Relaxed structures from a DFT study of these cases:
- a P vacancy with added F near the interface of pseudomorphic In0.5Ga0.5As on InP(001)
- a P vacancy near the interface of pseudomorphic In0.5Ga0.5As on InP(001)

They can include metastable forms and reference structures, such as a clean host or a free molecule. Learned potentials proposed many of the starting structures, and made any amorphous part.

A periodic cell (As56FGa24In72P39), relaxed in r2SCAN:
192
Lattice="11.8138 0 0 0 11.8138 0 0 0 35.5036" pbc="T T T"
As 4.382 1.574 0.758
As 10.287 1.573 0.76
As 1.54 4.341 0.759
As 7.446 4.34 0.758
As 4.38 7.479 0.759
As 10.29 7.482 0.756
As 1.54 10.247 0.758
As 7.447 10.249 0.759
In 0.004 0.002 2.201
In 5.911 0.003 2.202
Ga 2.958 2.957 2.236
Ga 8.864 2.957 2.236
In 0.005 5.91 2.201
In 5.911 5.909 2.201
Ga 2.958 8.863 2.235
Ga 8.866 8.864 2.235
As 1.603 1.465 3.685
As 7.51 1.466 3.686
As 4.306 4.454 3.687
As 10.212 4.454 3.686
As 1.603 7.372 3.686
As 7.51 7.372 3.685
As 4.305 10.36 3.686
As 10.213 10.36 3.687
In 5.905 2.958 5.141
In 11.811 2.958 5.14
In 5.904 8.864 5.142
In 11.812 8.864 5.141
Ga 2.951 0.005 5.168
Ga 8.858 0.006 5.168
Ga 2.951 5.914 5.168
Ga 8.859 5.912 5.167
As 4.314 1.485 6.623
As 10.219 1.486 6.625
As 1.582 4.437 6.622
As 7.49 4.437 6.623
As 4.31 7.394 6.627
As 10.221 7.391 6.624
As 1.582 10.345 6.624
As 7.489 10.345 6.622
In 5.899 0.007 8.103
In 11.805 0.006 8.102
Ga 2.946 2.961 8.083
Ga 8.851 2.962 8.087
In 5.899 5.913 8.102
In 11.807 5.912 8.104
Ga 2.942 8.87 8.09
Ga 8.851 8.868 8.083
As 1.585 1.495 9.559
As 7.491 1.494 9.565
As 4.3 4.43 9.56
As 10.206 4.433 9.564
As 1.581 7.401 9.568
As 7.492 7.401 9.559
As 4.299 10.342 9.565
As 10.203 10.339 9.561
Ga 2.938 0.014 11.023
Ga 8.845 0.007 11.024
In 5.89 2.96 11.044
In 11.801 2.961 11.04
Ga 2.945 5.917 11.022
Ga 8.845 5.919 11.023
In 5.894 8.868 11.039
In 11.785 8.864 11.046
As 4.296 1.477 12.507
As 10.211 1.469 12.498
As 1.57 4.463 12.495
As 7.477 4.46 12.498
As 4.314 7.372 12.502
As 10.186 7.384 12.516
As 1.572 10.356 12.49
As 7.476 10.361 12.503
Ga 2.932 2.981 13.944
Ga 8.841 2.965 13.93
Ga 2.937 8.864 13.929
In 5.881 0.002 13.999
In 5.907 5.923 14.018
In 11.797 5.927 13.994
Ga 8.811 8.867 13.971
In 11.793 11.808 13.991
As 1.587 1.506 15.415
As 7.485 1.52 15.418
As 4.282 4.435 15.448
As 10.187 4.424 15.422
As 1.586 7.43 15.431
As 4.284 10.297 15.43
As 10.194 10.302 15.439
As 7.455 7.441 15.51
Ga 8.824 11.812 16.843
In 11.781 2.947 16.888
In 5.891 2.973 16.92
Ga 8.865 5.928 16.89
Ga 2.955 5.967 16.897
In 0.015 8.892 16.947
Ga 2.937 11.807 16.852
In 5.772 8.84 17.04
As 4.372 1.361 18.321
As 10.209 1.418 18.313
As 1.571 4.474 18.303
As 7.399 4.577 18.346
As 7.431 10.415 18.335
As 10.327 7.291 18.4
As 1.542 10.459 18.369
As 4.129 7.39 18.549
In 11.766 0.046 19.889
In 2.953 2.9 19.892
In 8.779 2.953 19.886
In 11.766 5.675 19.906
In 5.849 5.979 19.931
In 8.864 8.877 19.91
In 5.88 11.776 19.937
In 2.532 8.876 20.293
P 1.471 1.469 21.393
P 7.367 1.455 21.39
P 4.482 4.348 21.351
P 10.289 4.335 21.428
P 7.381 7.407 21.391
P 4.406 10.307 21.396
P 10.368 10.329 21.367
F 1.428 6.194 21.467
In 0.376 8.882 22.49
In 8.872 11.78 22.843
In 3.008 0.026 22.885
In 5.966 2.948 22.895
In 11.809 2.895 22.892
In 2.999 5.654 22.909
In 8.915 5.962 22.858
In 5.89 8.86 22.864
P 10.556 7.467 24.126
P 7.43 4.468 24.328
P 4.364 7.349 24.27
P 1.505 10.345 24.306
P 7.399 10.311 24.328
P 10.319 1.44 24.351
P 4.476 1.494 24.365
P 1.453 4.351 24.396
In 8.988 8.836 25.69
In 8.875 2.963 25.816
In 5.903 5.916 25.78
In 0.002 5.953 25.765
In 2.947 8.86 25.792
In 0.013 11.783 25.797
In 5.943 11.797 25.818
In 2.982 2.92 25.866
P 7.445 7.394 27.197
P 1.484 1.441 27.296
P 7.405 1.475 27.288
P 4.458 4.439 27.29
P 10.367 4.452 27.26
P 1.492 7.377 27.28
P 4.451 10.316 27.27
P 10.359 10.312 27.273
In 0.02 2.961 28.746
In 8.867 5.91 28.735
In 5.964 8.849 28.718
In 5.928 2.951 28.765
In 2.973 5.912 28.765
In 0.019 8.849 28.762
In 2.976 11.787 28.767
In 8.886 11.802 28.753
P 4.44 1.478 30.233
P 10.353 1.486 30.224
P 1.5 4.422 30.234
P 7.411 4.427 30.231
P 4.466 7.398 30.216
P 10.338 7.384 30.23
P 1.498 10.316 30.244
P 7.41 10.323 30.228
In 0.017 0.001 31.692
In 2.969 2.949 31.734
In 8.88 2.951 31.729
In 0.011 5.904 31.692
In 5.926 5.907 31.692
In 2.985 8.853 31.73
In 8.877 8.857 31.735
In 5.925 11.807 31.69
P 1.484 1.454 33.196
P 7.392 1.454 33.189
P 4.451 4.454 33.191
P 10.356 4.452 33.195
P 1.488 7.358 33.187
P 7.391 7.361 33.197
P 4.453 10.36 33.195
P 10.357 10.363 33.192
In 5.919 2.952 34.648
In 0.016 8.86 34.646
In 2.966 -0.001 34.704
In 8.872 0 34.703
In 0.011 2.953 34.654
In 2.965 5.905 34.702
In 8.872 5.906 34.705
In 5.919 8.859 34.654

A periodic cell (As56FGa24In72P39), relaxed in r2SCAN:
192
Lattice="11.8138 0 0 0 11.8138 0 0 0 35.5036" pbc="T T T"
As 4.371 1.565 0.763
As 10.279 1.567 0.763
As 1.529 4.332 0.765
As 7.438 4.334 0.763
As 4.372 7.474 0.764
As 10.278 7.472 0.764
As 1.531 10.241 0.764
As 7.436 10.239 0.763
Ga 2.95 2.949 2.239
Ga 8.858 2.951 2.239
In 5.905 5.904 2.204
In 11.811 5.903 2.205
Ga 2.951 8.857 2.24
Ga 8.856 8.857 2.239
In 5.904 11.81 2.204
In 11.812 11.812 2.204
As 1.598 1.458 3.686
As 7.505 1.458 3.684
As 4.301 4.445 3.683
As 10.207 4.445 3.686
As 1.599 7.364 3.684
As 7.505 7.365 3.686
As 4.301 10.352 3.686
As 10.207 10.353 3.683
In 5.903 2.952 5.137
In 11.81 2.953 5.139
In 5.902 8.859 5.14
In 11.809 8.86 5.136
Ga 8.856 -0.001 5.164
Ga 2.95 5.905 5.163
Ga 8.857 5.906 5.165
Ga 2.949 11.812 5.165
As 4.313 1.478 6.616
As 10.22 1.477 6.616
As 1.584 4.431 6.617
As 7.49 4.43 6.615
As 4.312 7.383 6.617
As 10.221 7.385 6.615
As 1.582 10.336 6.615
As 7.49 10.337 6.616
In 5.902 0.002 8.094
In 11.808 0 8.093
Ga 2.948 2.954 8.075
Ga 8.855 2.955 8.075
In 5.902 5.907 8.094
In 11.811 5.911 8.093
Ga 2.945 8.86 8.075
Ga 8.855 8.861 8.075
As 1.59 1.486 9.548
As 7.497 1.488 9.548
As 4.304 4.424 9.549
As 10.213 4.427 9.544
As 7.497 7.394 9.547
As 4.301 10.329 9.544
As 10.211 10.33 9.548
As 1.589 7.395 9.555
Ga 8.854 0.003 11.004
In 5.9 2.957 11.027
In 11.808 2.96 11.021
Ga 2.949 5.908 11.01
Ga 8.858 5.911 11.004
In 5.896 8.862 11.021
In 11.805 8.866 11.034
Ga 2.946 11.812 11.004
As 4.311 1.457 12.475
As 10.218 1.469 12.474
As 1.582 4.448 12.483
As 7.494 4.451 12.476
As 4.314 7.37 12.482
As 10.214 7.371 12.487
As 1.581 10.361 12.487
As 7.482 10.358 12.473
Ga 2.948 2.948 13.912
Ga 8.856 2.958 13.915
Ga 2.941 8.857 13.921
Ga 8.839 8.868 13.915
In 5.9 0.003 13.98
In 11.811 0.024 13.981
In -0.001 5.916 13.986
In 5.915 5.916 13.978
As 1.594 1.527 15.428
As 7.501 1.517 15.412
As 4.325 4.379 15.387
As 10.203 4.402 15.41
As 1.601 7.417 15.419
As 7.498 7.429 15.428
As 4.297 10.31 15.408
As 10.181 10.337 15.387
Ga 2.982 5.874 16.812
Ga 8.86 5.91 16.847
Ga 2.947 11.812 16.846
Ga 8.844 0.017 16.853
In 5.91 2.951 16.929
In 11.798 2.976 16.936
In 5.882 8.873 16.934
In 11.775 8.895 16.872
As 4.353 1.379 18.342
As 7.444 4.542 18.345
As 1.542 4.567 18.324
As 4.33 7.279 18.32
As 10.297 7.282 18.313
As 1.537 10.415 18.308
As 7.442 10.44 18.347
As 10.267 1.383 18.351
In 2.923 2.97 19.875
In 8.938 3.041 19.907
In 5.885 5.935 19.926
In 0.366 6.325 19.928
In 2.555 8.514 19.878
In 8.873 8.834 19.862
In 0.023 11.798 19.914
In 5.826 11.741 19.952
P 7.38 1.497 21.345
P 10.529 4.596 21.283
P 4.261 10.141 21.286
P 1.467 1.495 21.381
P 4.382 4.457 21.396
P 7.379 7.407 21.381
P 10.408 10.245 21.38
F 1.482 7.335 22.59
In 11.792 2.992 22.819
In 8.901 5.886 22.782
In 5.864 8.876 22.821
In 2.969 11.77 22.784
In 8.872 11.795 22.806
In 5.903 2.95 22.856
In 3.012 5.832 23.081
In 11.784 8.875 23.059
P 4.423 1.442 24.301
P 10.334 1.479 24.294
P 7.411 4.433 24.298
P 7.373 10.336 24.296
P 1.445 4.373 24.4
P 10.296 7.333 24.379
P 4.475 7.405 24.391
P 1.518 10.366 24.371
In 11.803 0.024 25.806
In 2.968 2.895 25.828
In 8.859 2.94 25.791
In 5.954 5.885 25.822
In 8.825 8.865 25.812
In 5.914 11.809 25.793
In 11.806 5.891 25.854
In 2.962 8.86 25.853
P 1.473 1.456 27.31
P 7.384 1.469 27.278
P 4.443 4.412 27.276
P 10.324 4.406 27.302
P 1.476 7.375 27.304
P 7.389 7.377 27.31
P 4.449 10.344 27.301
P 10.33 10.339 27.271
In 5.912 2.941 28.767
In 11.812 2.943 28.78
In 2.964 5.888 28.766
In 8.865 5.895 28.785
In 5.907 8.855 28.781
In 11.804 8.863 28.764
In 2.958 11.799 28.787
In 8.858 11.809 28.765
P 4.428 1.48 30.249
P 10.328 1.473 30.249
P 1.486 4.415 30.245
P 4.423 7.38 30.246
P 10.334 7.389 30.248
P 1.477 10.317 30.249
P 7.394 10.325 30.248
P 7.386 4.411 30.25
In 2.955 2.947 31.75
In 8.859 2.945 31.75
In 0.005 5.902 31.704
In 5.906 5.898 31.709
In 2.95 8.848 31.748
In 8.861 8.855 31.75
In 5.908 11.807 31.708
In 11.812 11.805 31.709
P 1.47 1.447 33.203
P 7.376 1.447 33.207
P 4.435 4.448 33.207
P 10.344 4.449 33.2
P 1.47 7.352 33.208
P 7.376 7.354 33.203
P 4.434 10.353 33.2
P 10.342 10.354 33.207
In -0.001 2.949 34.658
In 5.906 2.948 34.662
In 2.953 5.901 34.717
In 8.861 5.901 34.711
In -0.001 8.854 34.663
In 5.905 8.855 34.659
In 2.953 11.807 34.711
In 8.859 11.808 34.715

A periodic cell (As56FGa24In72P39, charge +1, net moment 1 μB), relaxed in r2SCAN:
192
Lattice="11.8138 0 0 0 11.8138 0 0 0 35.5036" pbc="T T T"
As 4.374 1.57 0.769
As 10.28 1.569 0.769
As 1.532 4.337 0.768
As 7.438 4.336 0.768
As 4.373 7.476 0.768
As 10.28 7.476 0.769
As 1.531 10.242 0.767
As 7.439 10.243 0.769
In 0 0.001 2.208
In 5.907 0.001 2.209
Ga 2.953 2.955 2.244
Ga 8.86 2.955 2.244
In 0.001 5.908 2.209
In 5.907 5.908 2.209
Ga 2.953 8.861 2.243
Ga 8.861 8.862 2.244
As 1.602 1.462 3.689
As 7.509 1.462 3.689
As 4.304 4.451 3.689
As 10.211 4.45 3.689
As 1.602 7.369 3.689
As 7.509 7.369 3.689
As 4.304 10.357 3.688
As 10.211 10.357 3.689
In 0.001 2.959 5.14
In 5.908 2.958 5.139
In 0.001 8.865 5.139
In 5.907 8.866 5.139
Ga 2.954 0.005 5.166
Ga 8.861 0.005 5.167
Ga 2.954 5.912 5.167
Ga 8.861 5.911 5.167
As 4.319 1.484 6.62
As 10.225 1.485 6.62
As 1.588 4.437 6.621
As 7.496 4.435 6.619
As 4.318 7.391 6.62
As 10.226 7.391 6.62
As 1.589 10.342 6.62
As 7.495 10.343 6.62
In 0.002 0.009 8.091
In 5.908 0.009 8.093
Ga 2.955 2.962 8.075
Ga 8.861 2.961 8.076
In 0.001 5.917 8.094
In 5.909 5.915 8.091
Ga 2.955 8.869 8.076
Ga 8.862 8.868 8.075
As 1.598 1.493 9.55
As 7.503 1.494 9.554
As 4.312 4.432 9.551
As 10.217 4.433 9.551
As 1.597 7.403 9.555
As 7.505 7.399 9.55
As 4.311 10.34 9.553
As 10.218 10.341 9.55
Ga 2.955 0.012 11.004
Ga 8.863 0.011 11.005
In 0.002 2.965 11.019
In 5.909 2.966 11.025
Ga 2.956 5.917 11.003
Ga 8.861 5.918 11.004
In 0.003 8.879 11.025
In 5.911 8.871 11.02
As 4.317 1.475 12.485
As 10.228 1.476 12.482
As 1.592 4.454 12.482
As 7.497 4.459 12.488
As 4.32 7.381 12.48
As 10.228 7.38 12.48
As 1.587 10.376 12.489
As 7.5 10.362 12.483
Ga 2.951 2.963 13.918
Ga 8.865 2.966 13.913
Ga 2.955 8.875 13.906
Ga 8.867 8.872 13.913
In 0.004 0.032 13.987
In 5.91 0.013 13.969
In 0.005 5.92 13.967
In 5.905 5.921 13.977
As 1.601 1.539 15.445
As 7.513 1.521 15.408
As 4.299 4.411 15.418
As 10.223 4.412 15.412
As 1.606 7.429 15.405
As 7.511 7.43 15.414
As 4.301 10.322 15.405
As 10.221 10.318 15.412
Ga 2.954 0 16.846
Ga 8.872 0.017 16.825
Ga 2.963 5.938 16.833
Ga 8.864 5.913 16.824
In 0.01 3.007 16.946
In 5.909 2.965 16.9
In 0.029 8.892 16.903
In 5.904 8.887 16.899
As 4.36 1.395 18.326
As 10.29 1.382 18.328
As 7.467 4.528 18.321
As 4.378 7.289 18.329
As 10.26 7.333 18.311
As 7.443 10.465 18.316
As 1.556 4.611 18.398
As 1.585 10.402 18.37
In 5.899 0.014 19.921
In 2.936 2.943 19.887
In 8.857 2.937 19.875
In 5.936 5.92 19.909
In 11.676 5.891 19.934
In 8.824 8.875 19.868
In 0.025 11.81 19.912
In 2.957 8.783 19.971
P 10.34 10.314 21.347
P 1.473 1.489 21.392
P 7.381 1.493 21.388
P 4.468 4.394 21.351
P 10.313 4.381 21.426
P 7.382 7.406 21.391
P 4.456 10.317 21.392
F 0.608 7.259 21.512
In 2.959 11.796 22.838
In 8.868 11.81 22.846
In 0.005 2.931 22.888
In 5.911 2.924 22.901
In 8.823 5.886 22.864
In 11.682 8.838 22.891
In 5.936 8.884 22.881
In 3.123 5.797 22.955
P 4.411 1.454 24.343
P 10.34 1.455 24.343
P 1.471 4.455 24.324
P 1.481 10.263 24.272
P 7.373 4.414 24.358
P 10.301 7.332 24.365
P 4.452 7.41 24.356
P 7.405 10.349 24.352
In 2.954 2.945 25.826
In 8.864 2.934 25.833
In 2.935 8.851 25.842
In 8.854 8.858 25.844
In 0.006 11.763 25.791
In 5.907 11.809 25.83
In 0.002 5.905 25.852
In 5.914 5.888 25.85
P 1.466 1.45 27.265
P 7.38 1.467 27.301
P 4.421 4.422 27.301
P 10.34 4.415 27.297
P 1.475 7.374 27.313
P 7.38 7.377 27.306
P 4.426 10.33 27.29
P 10.346 10.326 27.297
In 0 2.928 28.773
In 5.907 2.945 28.785
In 2.952 5.895 28.799
In 8.863 5.896 28.788
In 5.898 8.855 28.787
In 11.812 8.856 28.795
In 2.952 11.81 28.777
In 8.863 11.805 28.783
P 4.421 1.478 30.249
P 1.476 4.402 30.247
P 7.388 10.321 30.248
P 10.331 1.475 30.252
P 7.388 4.415 30.252
P 4.422 7.385 30.257
P 10.33 7.383 30.255
P 1.484 10.328 30.252
In 0 5.894 31.715
In 5.908 5.901 31.72
In 0 11.808 31.72
In 5.907 11.808 31.714
In 2.953 2.945 31.759
In 8.861 2.947 31.757
In 2.952 8.858 31.761
In 8.857 8.854 31.759
P 1.47 1.448 33.211
P 7.376 1.448 33.207
P 4.435 4.449 33.208
P 10.341 4.448 33.209
P 1.468 7.353 33.205
P 7.376 7.356 33.211
P 4.436 10.358 33.209
P 10.341 10.355 33.208
In 0 2.95 34.669
In 5.907 2.95 34.667
In 2.954 5.905 34.72
In 8.861 5.904 34.722
In 0 8.855 34.666
In 5.907 8.858 34.669
In 2.954 11.811 34.722
In 8.86 11.811 34.72

A periodic cell (As56FGa24In72P39, charge +1, net moment 1 μB), relaxed in r2SCAN:
192
Lattice="11.8138 0 0 0 11.8138 0 0 0 35.5036" pbc="T T T"
As 4.381 1.572 0.761
As 10.286 1.571 0.763
As 1.54 4.336 0.763
As 7.446 4.335 0.762
As 4.378 7.477 0.762
As 10.289 7.48 0.759
As 1.539 10.242 0.761
As 7.447 10.244 0.763
In 5.911 0 2.2
Ga 2.959 2.953 2.24
Ga 8.864 2.953 2.239
In 0.004 5.907 2.199
In 5.911 5.906 2.2
Ga 2.958 8.86 2.239
Ga 8.866 8.86 2.239
In 0.004 11.812 2.2
As 1.603 1.459 3.688
As 7.51 1.459 3.688
As 4.307 4.452 3.689
As 10.213 4.452 3.687
As 1.603 7.366 3.688
As 7.51 7.366 3.688
As 4.306 10.358 3.688
As 10.214 10.358 3.689
In -0.001 2.954 5.14
In 5.907 2.954 5.14
In 0 8.861 5.14
In 5.905 8.861 5.141
Ga 2.953 0.001 5.173
Ga 8.86 0.002 5.172
Ga 2.953 5.91 5.173
Ga 8.861 5.908 5.172
As 4.316 1.484 6.625
As 10.221 1.485 6.626
As 1.584 4.431 6.624
As 7.492 4.431 6.625
As 4.313 7.392 6.628
As 10.223 7.39 6.625
As 1.584 10.338 6.626
As 7.49 10.338 6.624
In 5.902 0.003 8.104
In 11.808 0.003 8.103
Ga 2.949 2.958 8.09
Ga 8.855 2.957 8.094
In 5.902 5.909 8.102
In 11.81 5.91 8.105
Ga 2.945 8.866 8.097
Ga 8.854 8.864 8.089
As 1.587 1.489 9.561
As 7.493 1.488 9.567
As 4.303 4.43 9.563
As 10.209 4.433 9.566
As 1.584 7.395 9.571
As 7.494 7.395 9.561
As 4.302 10.341 9.566
As 10.206 10.339 9.562
Ga 2.941 0.011 11.032
Ga 8.848 0.003 11.033
In 5.894 2.958 11.048
In 11.805 2.959 11.042
Ga 2.949 5.913 11.033
Ga 8.848 5.915 11.032
In 5.896 8.865 11.042
In 11.789 8.862 11.049
As 4.3 1.478 12.51
As 10.213 1.471 12.5
As 1.573 4.458 12.499
As 7.479 4.457 12.502
As 4.317 7.372 12.506
As 10.189 7.385 12.518
As 1.574 10.353 12.493
As 7.478 10.356 12.506
Ga 8.844 2.964 13.942
Ga 2.938 8.863 13.941
In 5.885 0 14.005
Ga 2.937 2.979 13.957
In 5.911 5.922 14.027
In 11.8 5.925 14
Ga 8.814 8.865 13.982
In 11.796 11.809 13.997
As 1.588 1.505 15.42
As 7.485 1.518 15.422
As 10.189 4.426 15.426
As 1.586 7.427 15.435
As 4.286 10.3 15.434
As 10.196 10.306 15.44
As 4.284 4.439 15.454
As 7.458 7.44 15.515
In 11.785 2.949 16.898
In 5.893 2.973 16.929
Ga 8.868 5.927 16.907
Ga 2.957 5.971 16.914
Ga 2.938 11.806 16.869
Ga 8.825 11.812 16.857
In 5.775 8.84 17.049
In 0.013 8.892 16.953
As 4.372 1.365 18.327
As 10.213 1.42 18.316
As 1.57 4.476 18.309
As 7.428 10.417 18.34
As 7.399 4.577 18.353
As 10.329 7.294 18.407
As 1.534 10.459 18.372
As 4.127 7.402 18.556
In 11.765 0.049 19.908
In 2.953 2.903 19.907
In 8.782 2.954 19.902
In 11.77 5.679 19.922
In 5.847 5.983 19.943
In 8.861 8.878 19.923
In 5.879 11.778 19.952
In 2.517 8.879 20.318
P 1.47 1.473 21.401
P 7.367 1.457 21.396
P 10.289 4.34 21.437
P 4.482 4.351 21.358
P 7.377 7.41 21.398
P 4.4 10.309 21.402
P 10.361 10.335 21.373
F 1.439 6.207 21.464
In 0.355 8.887 22.516
In 3.006 0.027 22.899
In 5.964 2.949 22.906
In 11.805 2.897 22.907
In 2.998 5.656 22.92
In 8.908 5.963 22.872
In 5.885 8.864 22.876
In 8.866 11.783 22.859
P 10.548 7.467 24.137
P 7.426 4.469 24.337
P 4.361 7.353 24.277
P 1.502 10.347 24.314
P 7.394 10.313 24.336
P 10.315 1.442 24.36
P 4.473 1.497 24.372
P 1.449 4.355 24.403
In 8.981 8.838 25.705
In 8.87 2.964 25.828
In 5.897 5.918 25.79
In 11.812 5.954 25.777
In 2.943 8.861 25.804
In 0.008 11.785 25.809
In 5.937 11.799 25.829
In 2.978 2.922 25.876
P 7.44 7.394 27.206
P 1.48 1.442 27.303
P 7.401 1.476 27.296
P 4.453 4.441 27.297
P 10.363 4.454 27.267
P 1.487 7.379 27.288
P 4.447 10.318 27.277
P 10.354 10.314 27.281
In 8.863 5.91 28.743
In 5.958 8.85 28.727
In 0.015 2.962 28.754
In 5.924 2.952 28.773
In 2.968 5.911 28.773
In 0.014 8.85 28.771
In 2.971 11.788 28.775
In 8.881 11.803 28.762
P 4.436 1.478 30.239
P 10.349 1.486 30.23
P 1.497 4.421 30.24
P 7.407 4.426 30.237
P 4.462 7.397 30.223
P 10.334 7.384 30.236
P 7.406 10.322 30.235
P 1.494 10.316 30.25
In 0.013 0.001 31.697
In 2.965 2.948 31.739
In 8.876 2.951 31.735
In 0.007 5.903 31.696
In 5.921 5.906 31.697
In 2.98 8.852 31.735
In 8.873 8.856 31.741
In 5.921 11.807 31.695
P 1.481 1.452 33.201
P 7.389 1.451 33.194
P 4.448 4.453 33.196
P 10.354 4.45 33.2
P 1.485 7.356 33.192
P 7.388 7.358 33.202
P 4.45 10.359 33.2
P 10.354 10.361 33.197
In 5.917 2.95 34.65
In 0.013 8.858 34.647
In 0.009 2.951 34.655
In 2.962 5.903 34.705
In 8.87 5.904 34.707
In 5.917 8.857 34.656
In 2.964 11.811 34.706
In 8.869 11.812 34.705

A periodic cell (As56FGa24In72P39, charge +2), relaxed in r2SCAN:
192
Lattice="11.8138 0 0 0 11.8138 0 0 0 35.5036" pbc="T T T"
As 4.369 1.567 0.772
As 10.275 1.567 0.77
As 1.526 4.334 0.771
As 7.433 4.333 0.771
As 4.367 7.474 0.769
As 10.275 7.474 0.772
As 1.527 10.24 0.771
As 7.434 10.241 0.771
In 5.905 0 2.209
In 11.812 0.001 2.209
Ga 2.951 2.953 2.244
Ga 8.858 2.953 2.244
In 5.905 5.908 2.208
In 11.812 5.907 2.209
Ga 2.951 8.86 2.244
Ga 8.858 8.86 2.244
As 1.603 1.459 3.688
As 7.51 1.458 3.688
As 4.304 4.448 3.687
As 10.211 4.447 3.687
As 1.603 7.365 3.688
As 7.51 7.365 3.688
As 4.304 10.354 3.687
As 10.211 10.354 3.687
In 0.004 2.956 5.133
In 5.911 2.956 5.132
In 0.004 8.863 5.132
In 5.911 8.864 5.133
Ga 2.957 0.002 5.161
Ga 8.864 0.002 5.161
Ga 2.957 5.909 5.161
Ga 8.864 5.908 5.162
As 4.325 1.48 6.614
As 10.231 1.48 6.614
As 1.595 4.43 6.615
As 7.502 4.429 6.614
As 4.324 7.387 6.614
As 10.233 7.387 6.615
As 1.595 10.336 6.614
As 7.502 10.337 6.615
In 0.009 0.004 8.078
In 5.917 0.005 8.08
Ga 2.963 2.957 8.063
Ga 8.869 2.957 8.064
In 0.011 5.911 8.082
In 5.916 5.911 8.077
Ga 2.963 8.865 8.064
Ga 8.87 8.864 8.063
As 1.608 1.486 9.54
As 7.516 1.486 9.545
As 4.324 4.427 9.542
As 10.228 4.427 9.543
As 1.611 7.394 9.545
As 7.515 7.392 9.54
As 4.322 10.335 9.543
As 10.228 10.335 9.542
Ga 2.967 0.008 10.985
Ga 8.876 0.005 10.99
In 0.013 2.955 11.001
In 5.923 2.961 11.005
Ga 2.973 5.913 10.987
Ga 8.873 5.911 10.986
In 0.014 8.867 11.003
In 5.924 8.866 11.001
As 4.334 1.468 12.47
As 10.241 1.468 12.476
As 1.604 4.45 12.463
As 7.515 4.447 12.475
As 4.346 7.371 12.474
As 10.237 7.375 12.468
As 1.604 10.36 12.469
As 7.513 10.353 12.472
In 5.929 0.01 13.948
Ga 2.974 2.968 13.883
Ga 8.879 2.958 13.901
In 0.008 5.902 13.942
Ga 2.978 8.87 13.877
Ga 8.882 8.868 13.894
In 0.017 0.005 13.956
In 5.939 5.914 13.963
As 1.615 1.534 15.391
As 7.529 1.51 15.402
As 4.326 4.405 15.397
As 10.233 4.405 15.412
As 1.615 7.423 15.372
As 7.563 7.407 15.42
As 4.326 10.308 15.39
As 10.228 10.31 15.404
Ga 2.986 0.034 16.775
Ga 8.877 0.003 16.821
Ga 2.949 5.915 16.774
In 0.012 2.959 16.902
In 5.932 2.962 16.885
Ga 8.914 5.904 16.862
In 0.012 8.84 16.865
In 5.95 8.869 16.864
As 4.397 1.367 18.305
As 10.283 1.379 18.329
As 1.599 4.53 18.323
As 7.467 4.536 18.329
As 4.404 7.236 18.297
As 7.473 10.433 18.326
As 1.506 10.493 18.27
As 10.355 7.289 18.393
In 3.254 9.139 19.573
In 0.014 0.036 19.945
In 5.951 0.023 19.919
In 2.98 2.917 19.856
In 8.873 2.958 19.875
In 5.939 5.896 19.948
In 8.854 8.837 19.876
In 0.027 5.783 19.953
P 1.468 1.527 21.39
P 7.381 1.523 21.394
P 4.432 4.394 21.357
P 10.34 4.396 21.435
P 7.375 7.411 21.394
P 4.454 10.342 21.413
P 10.335 10.323 21.361
F 1.443 6.7 21.453
In 2.936 0.038 22.842
In 8.821 0.005 22.866
In 11.782 2.914 22.925
In 5.891 2.951 22.906
In 2.927 5.771 22.864
In 8.82 5.893 22.854
In 5.899 8.836 22.9
In 11.548 9.086 23.162
P 4.334 7.371 24.279
P 7.364 10.331 24.347
P 10.3 1.444 24.365
P 4.412 1.464 24.351
P 1.426 4.415 24.367
P 7.365 4.436 24.353
P 10.292 7.325 24.386
P 1.509 10.357 24.362
In 2.943 2.942 25.848
In 8.832 2.947 25.849
In 5.845 5.901 25.806
In 5.889 11.806 25.846
In 11.788 0.008 25.875
In 11.809 5.894 25.893
In 2.938 8.831 25.867
In 8.808 8.859 25.875
P 1.463 1.474 27.312
P 7.361 1.468 27.307
P 4.408 4.428 27.302
P 10.311 4.417 27.313
P 1.458 7.379 27.329
P 7.326 7.362 27.29
P 4.414 10.326 27.3
P 10.317 10.323 27.311
In 5.888 2.949 28.795
In 11.793 2.947 28.807
In 2.941 5.895 28.814
In 8.825 5.899 28.794
In 5.884 8.855 28.803
In 11.79 8.856 28.816
In 2.939 11.802 28.803
In 8.84 11.81 28.803
P 4.408 1.479 30.255
P 10.314 1.476 30.262
P 1.465 4.413 30.263
P 7.367 4.414 30.26
P 4.409 7.385 30.266
P 10.301 7.381 30.255
P 1.466 10.324 30.264
P 7.372 10.321 30.258
In 5.894 5.902 31.733
In 11.793 5.902 31.726
In 5.893 11.811 31.726
In 11.8 11.811 31.733
In 2.94 2.946 31.772
In 8.845 2.95 31.77
In 2.939 8.856 31.774
In 8.843 8.856 31.772
P 1.459 1.448 33.217
P 7.365 1.448 33.213
P 4.423 4.447 33.215
P 10.329 4.448 33.214
P 1.455 7.354 33.212
P 7.365 7.355 33.217
P 4.425 10.357 33.214
P 10.33 10.354 33.214
In 5.899 2.951 34.674
In 11.805 2.952 34.674
In 2.943 5.904 34.726
In 8.852 5.905 34.729
In 5.898 8.86 34.674
In 11.805 8.858 34.674
In 2.946 11.812 34.729
In 8.851 11.812 34.727
